CeAl, slab cut parallel to the (110) plane, film thickness ~9 Å; PBEsol+SOC; calculated band gap: 0.0 eV
LaIr4B4 (P42/n); HSE06; calculated band gap: 0.0 eV
Mg2SnSiAs4 (I-4); LDA (VWN); calculated band gap: 0.9 eV
HfAgZn (P4/nmm); HSE06; calculated band gap: 0.0 eV
W4Ni3 (Cm), (010) surface, 5.3 Å film; PBEsol; calculated band gap: 0.0 eV
Sr2PbSnO (P4/mmm); r2SCAN+rVV10; calculated band gap: 0.0 eV
Ga3AlP3As (Pm); GW (G0W0@HSE06); calculated band gap: 2.3 eV
Zr2NiZn3 (P63/mmc), (10-10) surface, 8.8 Å film; HSE06; calculated band gap: 0.0 eV
L12 Fe3Ga (Pm-3m), (311) slab, 4.3 Å thick; PBEsol; calculated band gap: 0.0 eV
TiW3 (Fm-3m), (110) slab, 11.1 Å thick; r2SCAN; calculated band gap: 0.0 eV
IrRh3Cu3 (P63/m), (0001) slab, 8.6 Å thick; HSE06; calculated band gap: 0.0 eV
ZrMo2O8 (C2/c); HSE06; calculated band gap: 4.3 eV